Calculated properties

We ran r2SCAN+rVV10 on orthorhombic K$_4$CrAgP$_2$ in No. 51 and found that its calculated band gap is 0.84 eV.

When CuPdPtS3 in Imm2 (compare: mixture) is calculated with DFT (LDA), the volume in LDA is 17.35 Å³ per atom and the formation energy in LDA is -0.381 eV per atom.

We ran DFT-r2SCAN on Ir3AsS4 in Cc and found that its magnetic moment is 0.00 μB per atom.

We ran r2SCAN+rVV10 on TaI2Br3 in C2/m and found that its formation energy is -0.83 eV per atom.

When Sr2FeTcO6 in C2/m is calculated with DFT-r2SCAN, the magnetic moment is 0.30 μB per atom.

When trigonal CsPb$_3$(B$_3$O$_6$)(SO$_4$)$_2$ in No. 156 is calculated with r2SCAN+rVV10, the formation energy is -1.90 eV per atom.

When monoclinic GdCuS$_2$ in No. 14 is calculated with DFT-r2SCAN, the magnetic moment is 0.00 μB per atom.

We ran DFT-r2SCAN on cubic MnSnF$_6$ in No. 225 and found that its formation energy is -2.81 eV per atom.